Simulation summary

Formula  Symmetry  Case  Functional  Remark  Result
cubic In2RhLi  Fm-3m  -  r²SCAN with spin–orbit coupling  not checked against measurements  areal ballistic conductance for transport normal to the (001) plane 0.792 ×10¹⁵ S/m²; areal ballistic conductance for transport normal to the (110) plane 0.762 ×10¹⁵ S/m²; areal ballistic conductance for transport normal to the (111) plane 0.795 ×10¹⁵ S/m²; ballistic conductance per area, mean over all planes 0.782 ×10¹⁵ S/m²
orthorhombic Sc3P2  Pnma  r²SCAN meta-GGA geometry, axes labelled c, a, b from longest to shortest  HSE06  -  areal ballistic conductance for transport normal to the (111) plane 0.321 ×10¹⁵ S/m²
Hf5Pd9P7  Amm2  r2SCAN structure, axes a < c < b  r2SCAN  -  areal ballistic conductance for transport normal to the (001) plane 0.147 ×10¹⁵ S/m²; areal ballistic conductance for transport normal to the (100) plane 0.147 ×10¹⁵ S/m²; areal ballistic conductance for transport normal to the (010) plane 0.0900 ×10¹⁵ S/m²; areal ballistic conductance for transport normal to the (110) plane 0.146 ×10¹⁵ S/m²; areal ballistic conductance for transport normal to the (101) plane 0.161 ×10¹⁵ S/m²; areal ballistic conductance for transport normal to the (011) plane 0.147 ×10¹⁵ S/m²
BaCd2  Imma  r2SCAN structure, axes a < b < c  PBEsol  -  areal ballistic conductance for transport normal to the (001) plane 0.244 ×10¹⁵ S/m²; areal ballistic conductance for transport normal to the (100) plane 0.280 ×10¹⁵ S/m²; areal ballistic conductance for transport normal to the (010) plane 0.230 ×10¹⁵ S/m²; areal ballistic conductance for transport normal to the (110) plane 0.274 ×10¹⁵ S/m²; areal ballistic conductance for transport normal to the (101) plane 0.270 ×10¹⁵ S/m²; areal ballistic conductance for transport normal to the (011) plane 0.245 ×10¹⁵ S/m²
Cr3Si-type Nb3Si  -  geometry optimized at the r²SCAN level  r²SCAN with spin–orbit coupling  the lattice has imaginary phonons at 295 K in one or more functionals  areal ballistic conductance for transport normal to the (001) plane 0.729 ×10¹⁵ S/m²; areal ballistic conductance for transport normal to the (110) plane 0.783 ×10¹⁵ S/m²; areal ballistic conductance for transport normal to the (111) plane 0.803 ×10¹⁵ S/m²
cubic AlNbNi2  Fm-3m  -  r2SCAN  not checked against measurements; the lattice has imaginary phonons at 295 K in one or more functionals  areal ballistic conductance for transport normal to the (001) plane 0.565 ×10¹⁵ S/m²; areal ballistic conductance for transport normal to the (110) plane 0.595 ×10¹⁵ S/m²; areal ballistic conductance for transport normal to the (111) plane 0.620 ×10¹⁵ S/m²; ballistic conductance per area, mean over all planes 0.597 ×10¹⁵ S/m²
tetragonal In3Zr  I4/mmm  geometry optimized at the r²SCAN level  LAK  -  areal ballistic conductance for transport normal to the (001) plane 0.227 ×10¹⁵ S/m²; areal ballistic conductance for transport normal to the (100) plane 0.362 ×10¹⁵ S/m²; areal ballistic conductance for transport normal to the (110) plane 0.367 ×10¹⁵ S/m²; areal ballistic conductance for transport normal to the (101) plane 0.358 ×10¹⁵ S/m²; areal ballistic conductance for transport normal to the (111) plane 0.364 ×10¹⁵ S/m²
rock-salt zirconium(IV) carbide  Fm-3m  geometry optimized at the r²SCAN level  PBEsol  -  areal ballistic conductance for transport normal to the (001) plane 0.231 ×10¹⁵ S/m²; areal ballistic conductance for transport normal to the (110) plane 0.242 ×10¹⁵ S/m²; areal ballistic conductance for transport normal to the (111) plane 0.250 ×10¹⁵ S/m²
orthorhombic NiNbTe5  Cmcm  relaxed using the r2SCAN functional, a the shortest axis and c the longest  r²SCAN with spin–orbit coupling  without dispersion, so weakly bound layers or chains may lie too far apart  areal ballistic conductance for transport normal to the (111) plane 0.261 ×10¹⁵ S/m²
FeSi-type ZrSb  -  geometry optimized at the r²SCAN level  r2SCAN  -  areal ballistic conductance for transport normal to the (001) plane 0.399 ×10¹⁵ S/m²; areal ballistic conductance for transport normal to the (110) plane 0.388 ×10¹⁵ S/m²; areal ballistic conductance for transport normal to the (111) plane 0.401 ×10¹⁵ S/m²
hexagonal SnRhLu  P-62m  geometry optimized at the r²SCAN level  r²SCAN with spin–orbit coupling  -  areal ballistic conductance for transport normal to the (0001) plane 0.476 ×10¹⁵ S/m²; areal ballistic conductance for transport normal to the (10-10) plane 0.350 ×10¹⁵ S/m²; areal ballistic conductance for transport normal to the (11-20) plane 0.350 ×10¹⁵ S/m²; areal ballistic conductance for transport normal to the (10-11) plane 0.470 ×10¹⁵ S/m²
orthorhombic NbSrO3  -  r2SCAN-relaxed structure, a < c < b  PBEsol  -  areal ballistic conductance for transport normal to the (111) plane 0.499 ×10¹⁵ S/m²
hexagonal Cu2La  P6/mmm  -  LAK  not checked against measurements  areal ballistic conductance for transport normal to the (0001) plane 0.504 ×10¹⁵ S/m²; areal ballistic conductance for transport normal to the (10-10) plane 0.686 ×10¹⁵ S/m²; areal ballistic conductance for transport normal to the (11-20) plane 0.710 ×10¹⁵ S/m²; areal ballistic conductance for transport normal to the (10-11) plane 0.642 ×10¹⁵ S/m²; ballistic conductance per area, mean over all planes 0.656 ×10¹⁵ S/m²
hexagonal Rh5B4  P63/mmc  geometry optimized at the r²SCAN level  LAK  -  areal ballistic conductance for transport normal to the (0001) plane 0.475 ×10¹⁵ S/m²; areal ballistic conductance for transport normal to the (10-10) plane 0.451 ×10¹⁵ S/m²; areal ballistic conductance for transport normal to the (11-20) plane 0.459 ×10¹⁵ S/m²; areal ballistic conductance for transport normal to the (10-11) plane 0.454 ×10¹⁵ S/m²
tetragonal AlPt3  P4/mbm  geometry optimized at the r²SCAN level  HSE06  -  areal ballistic conductance for transport normal to the (001) plane 0.408 ×10¹⁵ S/m²; areal ballistic conductance for transport normal to the (100) plane 0.546 ×10¹⁵ S/m²; areal ballistic conductance for transport normal to the (110) plane 0.557 ×10¹⁵ S/m²; areal ballistic conductance for transport normal to the (101) plane 0.530 ×10¹⁵ S/m²; areal ballistic conductance for transport normal to the (111) plane 0.540 ×10¹⁵ S/m²
NaCl-type zirconium monophosphide  -  -  HSE06  not checked against measurements  areal ballistic conductance for transport normal to the (001) plane 0.694 ×10¹⁵ S/m²; areal ballistic conductance for transport normal to the (110) plane 0.790 ×10¹⁵ S/m²; areal ballistic conductance for transport normal to the (111) plane 0.838 ×10¹⁵ S/m²; ballistic conductance per area, mean over all planes 0.786 ×10¹⁵ S/m²